According to r2SCAN on HSE06 geometries, the Nb–Si complex (Nb(Zr)–Si(Zr)) in baddeleyite (ZrO2) (charge 0, spin 1/2, about C1 symmetry, nucleus: O with 1 Si at 1.68 Å, 2 Zr at 2.36 to 2.82 Å and 1 Nb at 2.51 Å, 2.51 Å from the atom with the most spin) (remark: in a test radical the isotropic part was over 25% off the all-electron value) has an isotropic ¹⁷O hyperfine constant A_iso of -4.73 MHz and an axial component of the ¹⁷O hyperfine tensor, (A∥ − A_iso)/2 of -1.51 MHz.
At the HSE06 level, Al on Hf's site next to Ga on Hf's site in HfZrO4 (space group Pc) (polar orthorhombic phase, Hf and Zr in alternate (001) planes, charge -1, spin 1/2, about C1 symmetry, nucleus: O with 1 Al at 2.04 Å, 1 Hf at 2.05 Å, 1 Zr at 2.18 Å and 1 O at 2.23 Å, 2.23 Å from the atom with the most spin) (remark: this charge is never the stable one) shows an isotropic ¹⁷O hyperfine constant A_iso of -66.3 MHz, an axial component of the ¹⁷O hyperfine tensor, (A∥ − A_iso)/2 of -40.6 MHz, a ¹⁷O CQ of -2.79 MHz, a η of 0.43, a site spin magnetisation (Voronoi-cell integration) of 0.243 electrons and a s-orbital spin population in the atom's PAW sphere of 0.010 electrons.
At the PBEsol on HSE06 geometries level, the Ca–La complex (Ca(Al)–La(Al)) in alpha-Al2O3 (space group R-3c) (charge 0, spin 1/2, about C1 symmetry, nucleus: O with 2 Al at 1.87 to 1.92 Å, 1 O at 2.14 Å, 1 La at 2.18 Å and 1 Ca at 2.24 Å, 2.14 Å from the atom with the most spin) shows an isotropic ¹⁷O hyperfine constant A_iso of -45.9 MHz, an axial component of the ¹⁷O hyperfine tensor, (A∥ − A_iso)/2 of -57.1 MHz, a ¹⁷O CQ of -5.15 MHz and a site spin magnetisation (Voronoi-cell integration) of 0.348 electrons.
At the r2SCAN on HSE06 geometries level, the Si–vacancy complex (Si(Ge)–V(Ge)) in rutile GeO2 (charge -2, spin 1, about C1 symmetry, nucleus: O with 2 Ge at 1.90 to 1.91 Å, with the most spin) (remark: in a test radical the isotropic part was over 25% off the all-electron value) shows an isotropic ¹⁷O hyperfine constant A_iso of -51.3 MHz and an axial component of the ¹⁷O hyperfine tensor, (A∥ − A_iso)/2 of -61.1 MHz.